First-principles data

Within r2SCAN, an O atom (bonded to 4 In; 2.96 Å from the defect) at an O vacancy holding one H (charge +1; as H on metal; the missing O was bonded to 1 In and 2 Ga; nearest metals Ga at 1.8 Å, In at 1.9 Å, Ga at 2.8 Å, Ga at 3.3 Å and Ga at 3.4 Å) in a-InGaZnO (In:Ga:Zn = 2:3:1) (remark: such values missed their lab check; a learned potential made the glass) is found to have a ¹⁷O NMR quadrupolar coupling parameter C_Q of 1.73 MHz and an EFG tensor asymmetry of 0.28.

Within HSE06 on r²SCAN geometries, an O atom (bonded to 2 In and 1 Zn at 1.86 to 2.09 Å) in amorphous In-Zn-O with In:Zn = 2:1 (undefected host, quenched structure no. 6) (remark: such values missed their lab check; a learned potential made the glass) is found to have a ¹⁷O NMR quadrupolar coupling parameter C_Q of 4.13 MHz.

An O atom (bonded to 2 Ga and 1 Zn at 1.80 to 1.96 Å) in amorphous Ga-Zn-O with Ga:Zn = 2:1 (undefected host, quenched structure no. 7) was studied in HSE06 on r²SCAN geometries (remark: such values missed their lab check; a learned potential made the glass), where its ¹⁷O NMR quadrupolar coupling parameter C_Q equals 4.36 MHz.

Within r2SCAN, an O atom (bonded to 1 Ga and 3 Zn; 3.36 Å from the defect) at an O vacancy holding one H (charge +1; as H on metal; the missing O was bonded to 1 Ga and 2 Zn; nearest metals Zn at 1.7 Å, Zn at 1.9 Å, Ga at 2.4 Å, Zn at 2.8 Å and Zn at 2.8 Å) in amorphous Ga-Zn-O with Ga:Zn = 1:5 (remark: such values missed their lab check; a learned potential made the glass) is found to have a ¹⁷O NMR quadrupolar coupling parameter C_Q of 1.86 MHz and an EFG tensor asymmetry of 0.65.

An O atom (bonded to 2 Ga and 1 Zn; 3.42 Å from the defect) at an O vacancy (charge 0; the missing O was bonded to 1 Ga and 2 Zn; nearest metals Ga at 1.5 Å, Zn at 1.6 Å, Zn at 2.5 Å, Ga at 3.2 Å and Ga at 3.5 Å) in amorphous Ga-Zn-O with Ga:Zn = 5:1 was studied in HSE06 on r²SCAN geometries (remark: such values missed their lab check; a learned potential made the glass), where its ¹⁷O NMR quadrupolar coupling parameter C_Q equals 5.70 MHz.

Within LAK on r²SCAN geometries, an O atom (bonded to 2 In and 1 Ga; to 3 In and 1 Ga without the defect; 2.75 Å from the defect) at an O vacancy (charge +2; the missing O was bonded to 2 In and 1 Ga; nearest metals Ga at 2.0 Å, In at 2.0 Å, In at 2.5 Å, In at 3.4 Å and In at 3.4 Å) in amorphous In-Ga-O with In:Ga = 2:1 (remark: such values missed their lab check; a learned potential made the glass) is found to have a ¹⁷O NMR quadrupolar coupling parameter C_Q of 5.18 MHz.

An O atom (bonded to 4 In; 2.45 Å from the defect) at interstitial H (charge -1; as H on metal; nearest metals In at 1.8 Å, In at 2.1 Å, In at 2.3 Å, In at 2.8 Å and In at 3.5 Å) in amorphous In-Ga-O with In:Ga = 3:1 was studied in HSE06 on r²SCAN geometries (remark: such values missed their lab check; a learned potential made the glass; usually not the lowest form at this charge; the sign means little, as η is near 1), where its ¹⁷O NMR quadrupolar coupling parameter C_Q equals 1.60 MHz.

An O atom (bonded to 2 In and 2 Zn at 1.92 to 2.58 Å) in amorphous In-Zn-O with In:Zn = 1:2 (undefected host, quenched structure no. 4) was studied in r2SCAN (remark: such values missed their lab check; a learned potential made the glass), where its ¹⁷O NMR quadrupolar coupling parameter C_Q equals 3.14 MHz and its EFG tensor asymmetry equals 0.54.

Within HSE06 on r²SCAN geometries, an O atom (bonded to 1 In and 2 Ga at 1.83 to 2.13 Å) in a-InGaZnO (In:Ga:Zn = 1:4:1) (undefected host, quenched structure no. 6) (remark: such values missed their lab check; a learned potential made the glass) is found to have a ¹⁷O NMR quadrupolar coupling parameter C_Q of 5.23 MHz.

An O atom (bonded to 1 Ga and 2 Zn; 2.99 Å from the defect) at interstitial H (charge -1; as a hydroxyl; nearest metals Ga at 2.3 Å, Zn at 2.4 Å, Zn at 2.6 Å, Zn at 2.7 Å and Zn at 2.9 Å) in amorphous Ga-Zn-O with Ga:Zn = 1:1 was studied in r2SCAN (remark: such values missed their lab check; a learned potential made the glass; metals trap two of the electrons; the sign means little, as η is near 1), where its ¹⁷O NMR quadrupolar coupling parameter C_Q equals -4.18 MHz and its EFG tensor asymmetry equals 0.96.

Within HSE06 on r²SCAN geometries, an O atom (bonded to 2 Ga and 1 Zn; 2.55 Å from the defect) at an O vacancy holding two H (charge 0; as two H on metals; the missing O was bonded to 2 Ga and 1 Zn; nearest metals Zn at 1.7 Å, Ga at 1.9 Å, Ga at 2.1 Å, Ga at 3.1 Å and Zn at 3.3 Å) in a-InGaZnO (In:Ga:Zn = 1:2:1) (remark: such values missed their lab check; a learned potential made the glass) is found to have a ¹⁷O NMR quadrupolar coupling parameter C_Q of 6.25 MHz.

An O atom (bonded to 3 In and 1 Ga; to 2 In and 1 Ga without the defect; 3.65 Å from the defect) at an O vacancy (charge +2; the missing O was bonded to 3 In and 1 Ga; nearest metals In at 2.4 Å, In at 2.4 Å, Ga at 2.5 Å, In at 2.6 Å and Ga at 3.1 Å) in amorphous In-Ga-O with In:Ga = 1:1 was studied in r2SCAN (remark: such values missed their lab check; a learned potential made the glass; includes a lasting rearrangement of the glass), where its ¹⁷O NMR quadrupolar coupling parameter C_Q equals -2.23 MHz and its EFG tensor asymmetry equals 0.74.

An O atom (bonded to 3 In and 1 Zn at 1.95 to 2.31 Å) in amorphous In-Zn-O with In:Zn = 1:3 (undefected host, quenched structure no. 7) was studied in r2SCAN (remark: such values missed their lab check; a learned potential made the glass), where its ¹⁷O NMR quadrupolar coupling parameter C_Q equals 2.46 MHz and its EFG tensor asymmetry equals 0.69.

An O atom (bonded to 2 In and 2 Zn at 1.97 to 2.22 Å) in amorphous In-Zn-O with In:Zn = 5:1 (undefected host, quenched structure no. 4) was studied in HSE06 on r²SCAN geometries (remark: such values missed their lab check; a learned potential made the glass), where its ¹⁷O NMR quadrupolar coupling parameter C_Q equals 3.28 MHz.

An O atom (bonded to 2 Ga and 1 Zn; 3.30 Å from the defect) at an O vacancy holding one H (charge -1; as H on metal; the missing O was bonded to 1 Ga and 3 Zn; nearest metals Zn at 1.5 Å, Ga at 1.7 Å, Zn at 2.0 Å, Zn at 2.3 Å and Ga at 3.4 Å) in a-InGaZnO (In:Ga:Zn = 1:3:6) was studied in r2SCAN (remark: such values missed their lab check; a learned potential made the glass; metals trap two of the electrons, and in HSE06 such forms are almost never as stable as charge +1), where its ¹⁷O NMR quadrupolar coupling parameter C_Q equals 5.66 MHz and its EFG tensor asymmetry equals 0.37.

An O atom (bonded to 1 In and 2 Zn; 2.87 Å from the defect) at an O vacancy holding two H (charge 0; as two H on metals; the missing O was bonded to 3 In and 1 Zn; nearest metals In at 2.2 Å, Zn at 2.2 Å, In at 2.3 Å, In at 2.5 Å and Ga at 3.2 Å) in a-InGaZnO (In:Ga:Zn = 4:1:1) was studied in LAK on r²SCAN geometries (remark: such values missed their lab check; a learned potential made the glass), where its ¹⁷O NMR quadrupolar coupling parameter C_Q equals 4.04 MHz.